Simulation summary

ZrWN2 (R-3m) was studied in DFT (LDA), where its density of states within about 0.2 eV of the Fermi energy equals 0.454 states/eV per atom and its average band velocity magnitude at EF equals 6.192 10⁵ m/s.

Within SCAN, Sn2Co (#140) is found to have a density of states within about 0.2 eV of the Fermi energy of 0.445 states/eV per atom.